Computed values

Compound & Case & Method & Remark & Result \\
\hline
alpha-aluminum(III) oxide & Ta-on-Al substitution (Ta_Al), charge q = 0, 2S = 2, direction-averaged & r²SCAN + T-matrix and Boltzmann transport & this method missed its lab check; leaves out scattering by the defect's spin or reorientation; may not be converged in the phonon mesh & defect concentration for a 10% reduction in lattice thermal conductivity at 300 K 1e+19 per cm³; defect concentration for a 50% reduction in lattice thermal conductivity at 300 K 1.9e+20 per cm³ \\
amorphous In-Ga-Zn-O (In:Ga:Zn = 1:4:1) & O atom (bonded to 2 In, 1 Ga and 1 Zn; 3.14 Å from the defect) at an O vacancy holding two H (charge 0; as two H on metals; the missing O was bonded to 1 In, 1 Ga and 2 Zn; nearest metals Zn at 1.9 Å, Zn at 2.0 Å, In at 2.2 Å, Ga at 2.3 Å and Ga at 3.6 Å) & HSE06 on r²SCAN geometries & such values missed their lab check; a learned potential made the glass; includes a lasting rearrangement of the glass & ¹⁷O quadrupole coupling constant (C_Q) -2.49 MHz \\